zinc-blende ZnSe (F-43m), +2% biaxial strain in the (111) plane by AM05 -> energy difference ΔE with respect to the unstrained lattice 6.616 meV/atom, average of the two in-plane principal stresses (tension taken as positive) 2.416 GPa
AlN2Sc (P-4m2, no. 115), biaxially strained by +2% in the (001) plane by LDA -> energy difference ΔE with respect to the unstrained lattice 5.119 meV/atom, average of the two in-plane principal stresses (tension taken as positive) 3.269 GPa
galena (PbS) (Fm-3m, no. 225), (001) in-plane biaxial strain of +3%, no out-of-plane cell relaxation by r²SCAN -> energy difference ΔE with respect to the unstrained lattice 20.50 meV/atom, average of the two in-plane principal stresses (tension taken as positive) 3.831 GPa
Zn2STe (P3m1), -3% biaxial strain in the (0001) plane by Stillinger-Weber (force field) -> energy difference ΔE with respect to the unstrained lattice 32.05 meV/atom, average of the two in-plane principal stresses (tension taken as positive) -7.415 GPa
dolomite C2CaMgO6 (R-3, no. 148), biaxially strained by -1% in the (0001) plane by PBEsol -> energy difference ΔE with respect to the unstrained lattice 1.575 meV/atom, average of the two in-plane principal stresses (tension taken as positive) -2.123 GPa
3C-CSi, uniaxially strained by -3% along [001], zero transverse strain by PET-OMAD-S (machine-learned potential) -> energy difference ΔE with respect to the unstrained lattice 10.85 meV/atom, stress along the uniaxial loading direction (positive for tension) -11.27 GPa
B1 LaP, under uniaxial strain of -0.75% in the [001] direction by MACE-MPA-0 (machine-learned potential) -> energy difference ΔE with respect to the unstrained lattice 0.705 meV/atom, stress along the uniaxial loading direction (positive for tension) -1.097 GPa
rock-salt AsY (Fm-3m, no. 225), (001) in-plane biaxial strain of -4.5%, no out-of-plane cell relaxation by PBEsol -> energy difference ΔE with respect to the unstrained lattice 78.42 meV/atom, average of the two in-plane principal stresses (tension taken as positive) -13.34 GPa
zinc-blende AlAs (F-43m, no. 216), under uniaxial strain of -1.2% in the [110] direction by PET-OMAD-S (machine-learned potential) -> energy difference ΔE with respect to the unstrained lattice 1.089 meV/atom, stress along the uniaxial loading direction (positive for tension) -1.233 GPa
CoO2Pt (R-3m, no. 166), biaxially strained by +1.5% in the (0001) plane by r²SCAN -> energy difference ΔE with respect to the unstrained lattice 6.804 meV/atom, average of the two in-plane principal stresses (tension taken as positive) 6.837 GPa
AlInSb2 (P-4m2, no. 115), biaxially strained by -2.25% in the (001) plane by PBEsol -> energy difference ΔE with respect to the unstrained lattice 7.286 meV/atom, average of the two in-plane principal stresses (tension taken as positive) -1.668 GPa
GaInN2 (R3m, no. 160), uniaxially strained by +1% along [0001], zero transverse strain by GFN1-xTB (tight binding) -> energy difference ΔE with respect to the unstrained lattice 0.691 meV/atom, stress along the uniaxial loading direction (positive for tension) 1.481 GPa
zinc-blende BeS (F-43m, no. 216), under uniaxial strain of -0.5% in the [110] direction by rSCAN -> energy difference ΔE with respect to the unstrained lattice 0.261 meV/atom, stress along the uniaxial loading direction (positive for tension) -0.893 GPa
antifluorite Na2S (Fm-3m, no. 225), biaxially strained by -1.5% in the (110) plane by LDA -> energy difference ΔE with respect to the unstrained lattice 2.218 meV/atom, average of the two in-plane principal stresses (tension taken as positive) -1.107 GPa
Mg3O4Zn (I4/mmm, no. 139), (001) in-plane biaxial strain of +3.6%, no out-of-plane cell relaxation by PBE -> energy difference ΔE with respect to the unstrained lattice 23.81 meV/atom, average of the two in-plane principal stresses (tension taken as positive) 10.32 GPa
zinc-blende SZn (F-43m, no. 216), biaxially strained by +1.2% in the (001) plane by SevenNet-0 (machine-learned potential) -> energy difference ΔE with respect to the unstrained lattice 1.588 meV/atom, average of the two in-plane principal stresses (tension taken as positive) 1.037 GPa
rock-salt CTa (Fm-3m, no. 225), biaxially strained by +0.5% in the (001) plane by SevenNet-l3i5 (machine-learned potential) -> energy difference ΔE with respect to the unstrained lattice 1.265 meV/atom, average of the two in-plane principal stresses (tension taken as positive) 3.566 GPa
InBN2 (P-4m2), +0.5% biaxial strain in the (110) plane by SevenNet-0 (machine-learned potential) -> energy difference ΔE with respect to the unstrained lattice 0.376 meV/atom, average of the two in-plane principal stresses (tension taken as positive) 1.173 GPa
c-AsB, biaxially strained by +2.25% in the (001) plane by PBE -> energy difference ΔE with respect to the unstrained lattice 12.47 meV/atom, average of the two in-plane principal stresses (tension taken as positive) 6.112 GPa
AlHSiSr (P3m1, no. 156), biaxially strained by -0.75% in the (0001) plane by r²SCAN -> energy difference ΔE with respect to the unstrained lattice 1.251 meV/atom, average of the two in-plane principal stresses (tension taken as positive) -1.362 GPa
cassiterite (O2Sn), biaxially strained by -3% in the (001) plane by LDA -> energy difference ΔE with respect to the unstrained lattice 22.18 meV/atom, average of the two in-plane principal stresses (tension taken as positive) -10.49 GPa
LiF (Fm-3m), +1% biaxial strain in the (111) plane by WC -> energy difference ΔE with respect to the unstrained lattice 0.518 meV/atom, average of the two in-plane principal stresses (tension taken as positive) 1.618 GPa
fluorite-type Ga2Pt, [110], [001] shear strain component = +1.12% by PET-OMat-S (machine-learned potential) -> energy difference ΔE with respect to the unstrained lattice 0.154 meV/atom, shear stress σ_s 0.244 GPa
Be2C (Fm-3m), +1.6% uniaxial strain along [111], other dimensions held by PET-OMAD-S+D3(BJ) (machine-learned potential) -> energy difference ΔE with respect to the unstrained lattice 2.383 meV/atom, stress along the uniaxial loading direction (positive for tension) 7.148 GPa
SrIr2 (Fd-3m), -1.5% biaxial strain in the (001) plane by PET-MAD-S 1.6 (machine-learned potential) -> energy difference ΔE with respect to the unstrained lattice 4.852 meV/atom, average of the two in-plane principal stresses (tension taken as positive) -2.708 GPa
BN (F-43m), +1.5% uniaxial strain along [110] by GFN1-xTB (tight binding) -> energy difference ΔE with respect to the unstrained lattice 3.440 meV/atom, stress along the uniaxial loading direction (positive for tension) 12.30 GPa
AlNTi2 MAX phase, biaxially strained by +2.4% in the (0001) plane by PET-OMAD-S (machine-learned potential) -> energy difference ΔE with respect to the unstrained lattice 13.07 meV/atom, average of the two in-plane principal stresses (tension taken as positive) 6.605 GPa
ceria (CeO2) (Fm-3m, no. 225), under uniaxial strain of -1% in the [111] direction by PBEsol -> energy difference ΔE with respect to the unstrained lattice 0.742 meV/atom, stress along the uniaxial loading direction (positive for tension) -1.677 GPa
InAlP2 (P-4m2), +2.4% biaxial strain in the (100) plane, other dimensions held by GFN1-xTB (tight binding) -> energy difference ΔE with respect to the unstrained lattice 12.89 meV/atom, average of the two in-plane principal stresses (tension taken as positive) 3.441 GPa
MgSe2Zn (R-3m, no. 166), [11-20], [0001] shear strain component = +1.12% by SevenNet-l3i5 (machine-learned potential) -> energy difference ΔE with respect to the unstrained lattice 0.077 meV/atom, shear stress σ_s 0.112 GPa
zinc-blende InP, biaxially strained by +2% in the (110) plane by GFN1-xTB (tight binding) -> energy difference ΔE with respect to the unstrained lattice 7.379 meV/atom, average of the two in-plane principal stresses (tension taken as positive) 2.213 GPa
cubic KO3Ta, biaxially strained by +1% in the (001) plane by PW91 -> energy difference ΔE with respect to the unstrained lattice 3.493 meV/atom, average of the two in-plane principal stresses (tension taken as positive) 4.423 GPa